When Na2ZnSiSe4 (space group I-42m) is calculated with r2SCAN+rVV10, Reuss's bound at 300 K, the vdW-corrected r2SCAN Reuss bound on the bulk modulus at T = 300 K is 30 GPa.